We ran DFT-r2SCAN on MgZr(SO4)3 (R3c) and found that its gap slope with pressure is 1.6 meV/GPa, its theoretical gap slope with log volume is -0.06 eV and its theoretical least direct gap slope with log volume is 0.54 eV.
When electrons in C4H10CaN2O10 (C2/c) is calculated with HSE06 + spin-orbit coupling (remark: The electrons are so heavy that they may hop rather than move in bands, which the calculation assumes), the highest power factor over relaxation time (300 K) is 5.7 ×10¹⁰ W/(m K² s), the highest power factor over relaxation time (600 K) is 6.6 ×10¹⁰ W/(m K² s) and the highest power factor over relaxation time (900 K) is 6.2 ×10¹⁰ W/(m K² s).
When antisite Ti on the Zr sublattice (Ti(Zr)) in zirconium titanium oxide (Zr3TiO8) (I-42m) (4d site at (0, 0.5, 0.25), at the chemical potential limit giving the lowest defect formation energy) is calculated with r2SCAN with HSE06 band edges (remark: further charges may be stable), the formation energy with Fermi level in mid gap is 0.17 eV.
When CoAl(110) on Mo2C(101) (ζ-Fe2N structure) is calculated with r2SCAN+rVV10, the work of separation is 3.50 J/m², the work of adhesion (at most twice the metal's surface energy) is 3.50 J/m² and the contact angle is 70 degrees.
We ran DFT-r2SCAN on the 193Ir Mössbauer spectrum of lanthanum iridium germanide (La5IrGe2) (Pbam) and found that its quadrupole splitting (Ir) is 4.65 mm/s, its field gradient Vzz (Ir) is 26.4 ×10²¹ V/m² and its field gradient's asymmetry (Ir) is 0.96.
We ran r2SCAN+U+rVV10 on V(SO4)2 (C2/m) (at 300 K) and found that its lattice thermal conductivity within one 100 nm grain (b) is 0.73 W/(m K) and its lattice thermal conductivity within one 100 nm grain (c) is 7.7 W/(m K).
When Li2ScTiS4 (P2/m) is calculated with DFT-r2SCAN, the field gradient Vzz (Sc) is 0.28 ×10²¹ V/m², the field gradient's asymmetry (Sc) is 0.97, the quadrupole coupling size (Sc) is 1.49 MHz, the highest NQR line (Sc) is 0.286 MHz, the field gradient Vzz (Ti) is -5.26 ×10²¹ V/m² and the field gradient's asymmetry (Ti) is 0.27.
We ran r2SCAN with HSE06 band edges on Nb on the Hf site (Nb(Hf)) in strontium hafnium oxide (Sr2Hf3O8) (C2/m) (Wyck. 4h, x/a = 0, y/b = 0.26, z/c = 0.5) and found that its transition level above valence band (+1/0) is 4.22 eV, its transition level below conduction band (+1/0) is 1.73 eV, its transition level above valence band (0/-1) is 4.89 eV, its transition level below conduction band (0/-1) is 1.06 eV, its transition level above valence band (-1/-2) is 5.54 eV and its transition level below conduction band (-1/-2) is 0.42 eV.
When Ca8PN4 (F-43m) is calculated with DFT-r2SCAN, the theoretical band gap is 0.83 eV.
When As2SO6 (P21212) is calculated with r2SCAN+rVV10, the rms displacement along one axis at 0 K (As) is 0.044 Å, the rms displacement along one axis at 0 K (S) is 0.049 Å and the rms displacement along one axis at 0 K (O) is 0.068 Å.
We ran DFT-r2SCAN on Ba4PtGa4 intermetallic (P4_2/nmc) and found that its field gradient Vzz (Pt) is -45.9 ×10²¹ V/m² and its field gradient's asymmetry (Pt) is 0.00.
We ran r2SCAN + spin-orbit coupling on bismuth indium sulfide (BiInS2) (C2/c) (remark: The undoped crystal's own electrons and holes change the coefficient by 10 μV/K or more up to 10²¹ per cm³ at 300 K, up to 10²¹ at 600 K and up to 10²¹ at 900 K, and the second set's often at heavier doping and lower temperature too. Those values, of which some even have their sign reversed, hang on the overlap, and on giving electrons and holes the same relaxation time. r2SCAN can close a real gap. HSE06 gives these bands no gap) and found that its undoped Seebeck coefficient (third, 300 K) is -2 μV/K and its undoped Seebeck coefficient (third, 600 K) is -9 μV/K.
When YZr3 intermetallic (P-6m2) is calculated with DFT-r2SCAN, the net moment is 0.00 μB per atom.
We ran HSE06 + spin-orbit coupling on electrons in indium aluminum telluride (InAl3Te4) (P6_3mc) and found that its highest power factor over relaxation time (with a coefficient of at least 100 microvolt per K, 300 K) is 14 ×10¹⁰ W/(m K² s).
We ran DFT-r2SCAN on V3PtC (R-3m) and found that its volume is 12.4 Å³ per atom.
When CuTe2Se2 (C2/c) is calculated with r2SCAN+rVV10, the daylight through a 10 nm film is 25 %.